- tetragonal BaAl<sub>2</sub>ZrO<sub>6</sub> (No. 123): DFT-PBE directionally averaged hole effective mass (harmonic mean) 0.811 m_0
- trigonal MgGeO<sub>2</sub> (No. 156): vdW-DF-C09 directionally averaged hole effective mass (harmonic mean) 2.695 m_0
- trigonal ZrPI (No. 156): DFT (LDA) directionally averaged hole effective mass (harmonic mean) 0.747 m_0, VRH shear modulus G 25.54 GPa, isotropic Young's modulus in the Voigt–Reuss–Hill (VRH) scheme 61.71 GPa, single-crystal elastic constant C11 101.1 GPa, single-crystal elastic constant C12 22.66 GPa
- InGaAl2Sb4 (P-4m2), +1% uniaxial strain along [110]: PBE+D3(BJ) (remark: doubtful: the gap is so narrow that the bands may be inverted) directionally averaged hole effective mass (harmonic mean) 0.053 m_0
- monoclinic Li<sub>2</sub>AsPS<sub>6</sub> (No. 8), under biaxial strain of +3% in the (100) plane: DFT (r2SCAN) (remark: doubtful) directionally averaged hole effective mass (harmonic mean) 1.099 m_0
- trigonal YLuO<sub>3</sub> (No. 156): DFT-PBEsol (remark: doubtful) directionally averaged hole effective mass (harmonic mean) 0.800 m_0
- monoclinic Ge<sub>4</sub>N<sub>4</sub>OS (No. 8), under biaxial strain of -1% in the (001) plane: DFT (LDA) directionally averaged hole effective mass (harmonic mean) 2.224 m_0, energy relative to the unstrained structure 2.039 meV per atom, ⟨σ<sub>∥</sub>⟩ (tension positive) -2.067 GPa
- LiSrLaTi3O9 (P3m1): DFT-PBE directionally averaged hole effective mass (harmonic mean) 1.410 m_0
- α-quartz SiO<sub>2</sub>, under biaxial strain of +1.2% in the (0001) plane: DFT-PBE (remark: doubtful) directionally averaged hole effective mass (harmonic mean) 3.417 m_0
- orthorhombic Mg<sub>3</sub>HgSTe<sub>3</sub> (No. 25): DFT-PBEsol directionally averaged hole effective mass (harmonic mean) 0.311 m_0
- LaScBr4Cl2 (Pm): SCAN (remark: doubtful) directionally averaged hole effective mass (harmonic mean) 2.206 m_0
- orthorhombic HgInGaTe<sub>4</sub> (No. 39): DFT-PBEsol (remark: doubtful: the gap is so narrow that the bands may be inverted) directionally averaged hole effective mass (harmonic mean) 0.420 m_0
- SnScSbTe<sub>4</sub>, 2D sheet: DFT (r2SCAN) directionally averaged hole effective mass (harmonic mean) 0.162 m_0
- trigonal ordered MoSe<sub>1.5</sub>Te<sub>0.5</sub> (No. 156), under biaxial strain of +0.5% in the (0001) plane: DFT (LDA) directionally averaged hole effective mass (harmonic mean) 0.967 m_0
- trigonal ordered Mg<sub>0.25</sub>Zn<sub>0.75</sub>O (No. 156), under biaxial strain of +0.8% in the (0001) plane: DFT-PBEsol directionally averaged hole effective mass (harmonic mean) 0.615 m_0, energy relative to the unstrained structure 0.935 meV per atom, ⟨σ<sub>∥</sub>⟩ (tension positive) 1.676 GPa
- LaYH6O6 (P-6): DFT-PBEsol directionally averaged hole effective mass (harmonic mean) 0.991 m_0
- alpha-NaS, under biaxial strain of +2% in the (0001) plane: GLLB-SC directionally averaged hole effective mass (harmonic mean) 1.249 m_0
- monoclinic ordered CuCl<sub>0.25</sub>I<sub>0.75</sub> (No. 8), applied [001]–[010] shear of +3.6%: DFT-PBE directionally averaged hole effective mass (harmonic mean) 0.571 m_0
- orthorhombic Sc<sub>2</sub>AlN<sub>3</sub> (No. 71), under biaxial strain of -0.5% in the (001) plane: DFT-PBE directionally averaged hole effective mass (harmonic mean) 0.393 m_0
- WMo3S8 (Pmm2), +2.4% biaxial strain in the (010) plane: optB88-vdW directionally averaged hole effective mass (harmonic mean) 0.603 m_0
- B-Ta<sub>2</sub>O<sub>5</sub>, +2.25% (010) biaxial strain, out-of-plane dimension fixed: DFT (r2SCAN) directionally averaged hole effective mass (harmonic mean) 2.771 m_0, energy relative to the unstrained structure 12.67 meV per atom, ⟨σ<sub>∥</sub>⟩ (tension positive) 7.752 GPa
- tetragonal Na<sub>2</sub>TaNbO<sub>6</sub> (No. 83): DFT-PBE (remark: doubtful) directionally averaged hole effective mass (harmonic mean) 1.700 m_0
- SnSi4Ge5 (I-4), -0.8% uniaxial strain along [001]: DFT (r2SCAN) directionally averaged hole effective mass (harmonic mean) 0.172 m_0, energy relative to the unstrained structure 0.532 meV per atom, uniaxial stress (tension positive) -0.864 GPa
- orthorhombic CsO<sub>3</sub>Cl (No. 62), +3.6% (001) biaxial strain, out-of-plane dimension fixed: DFT (r2SCAN) (remark: doubtful) directionally averaged hole effective mass (harmonic mean) 5.807 m_0
- rhombohedral PbSrZr<sub>2</sub>O<sub>6</sub> (No. 160), same cell size and shape as PbCaZr<sub>2</sub>O<sub>6</sub>: DFT-PBEsol directionally averaged hole effective mass (harmonic mean) 1.520 m_0
- MoSeTe (P-6m2): DFT (r2SCAN) directionally averaged hole effective mass (harmonic mean) 0.998 m_0
- AgReO4 (I41/a): DFT-PBEsol (remark: doubtful) directionally averaged hole effective mass (harmonic mean) 2.136 m_0
- trigonal GeSc<sub>4</sub>Te<sub>7</sub> (No. 164): DFT (LDA) directionally averaged hole effective mass (harmonic mean) 0.344 m_0
- SnCdTe<sub>2</sub>, 2D sheet: DFT-PBEsol directionally averaged hole effective mass (harmonic mean) 0.779 m_0
- orthorhombic SnSi<sub>2</sub>O<sub>6</sub> (No. 21), at 5 gigapascals: DFT-PBE (remark: doubtful) directionally averaged hole effective mass (harmonic mean) 1.720 m_0
- trigonal ScInAlN<sub>3</sub> (No. 156), P3m1 ordered phase, 25% dissimilar pairs: DFT-PBEsol directionally averaged hole effective mass (harmonic mean) 0.837 m_0, VRH shear modulus G 127.8 GPa, isotropic Young's modulus in the Voigt–Reuss–Hill (VRH) scheme 319.6 GPa, maximum zone-centre phonon frequency ω<sub>max</sub> of the modelled cell 707.6 cm-1, configurational energy relative to the ordered P-3m1 structure containing 33% unlike pairs -3.756 meV per atom, ν (Hill average) 0.250
- rhombohedral ScSbSe<sub>2</sub>Te (No. 160), under uniaxial strain of +0.75% in the [1-100] direction: r²SCAN+rVV10 directionally averaged hole effective mass (harmonic mean) 0.287 m_0, energy relative to the unstrained structure 0.317 meV per atom, uniaxial stress (tension positive) 0.521 GPa